DFT results

Calculations on NH4NaLi2S2O8 [C2] with r2SCAN shifted to the HSE06 gap yield an energy at which direct absorption first reaches 1 per micrometre of 8.52 eV, a calculated E_onset − Eg of 1.35 eV, an energy at which direct absorption first reaches 10 per micrometre of 9.45 eV, a linear absorption coefficient (direct transitions, 589 nm) of 0.00 per μm and a maximum theoretical PV efficiency for a 0.5-micrometer-thick absorber (direct absorption only) of 0.0 %. Calculations on W2MoCr [P4/mmm] with DFT-r2SCAN yield a magnetization M of 0.0 μB/atom. With DFT-r2SCAN, we obtain for La2Mn3CuGe4 [P-4m2] an enthalpy of formation of -0.6 eV per atom. Calculations on SrLaTcN4 [P21/m] with DFT-r2SCAN yield a me* along b of 0.98 m_0, a conduction-band effective mass at 3° from the c axis of 1.0 m_0 and a me* at 3° from the (100) plane normal of 6.3 m_0. With DFT-r2SCAN, we obtain for Ag2NiLa8 [C2/m] an elastic constant C44 of 21.0 GPa, an elastic constant C55 of 12.9 GPa, an elastic constant C66 of 15.3 GPa, an elastic constant C15 of 1.8 GPa, an elastic constant C25 of 1.7 GPa and an elastic constant C35 of -7.4 GPa. With DFT-r2SCAN, we obtain for Li2GeO3 [Cmc21] an electric field gradient Vzz at Li of 0.171 ×10²¹ V/m², an EFG asymmetry parameter η at the Li site of 0.41, an absolute value of eQV_zz/h at the lithium nucleus of 0.166 MHz, a highest pure quadrupole resonance frequency of lithium of 0.085 MHz, an electric field gradient Vzz at Ge of -12.4 ×10²¹ V/m² and an EFG asymmetry parameter η at the Ge site of 0.68. Calculations on TaP2O8 [Pnma] with DFT-r2SCAN yield a cohesive energy with SOC of 5.72 eV per atom. With r2SCAN+U+rVV10, we obtain for CrRbCl3 [C2/c] an elastic constant C11 of 36.9 GPa, an elastic constant C12 of 12.5 GPa, an elastic constant C13 of 10.0 GPa, an elastic constant C22 of 39.4 GPa, an elastic constant C23 of 9.4 GPa and an elastic constant C33 of 43.2 GPa. With DFT-r2SCAN, we obtain for Zn5Rh6V [Cmmm] a hyperbolic bandwidth of 0.00 eV and an average interband ε₂ between 800 and 2500 nm of 38. Calculations on C28H26CuN4O10 [P-1] with r2SCAN+rVV10 yield a calculated direct gap Eg^dir of 1.73 eV. Calculations on MgMn2(PO4)2F2 [P1] with DFT-HSE06 yield a calculated direct gap Eg^dir of 3.08 eV. With DFT-r2SCAN, we obtain for InNi5Se [P4/mmm] an enthalpy of formation of -0.1 eV per atom.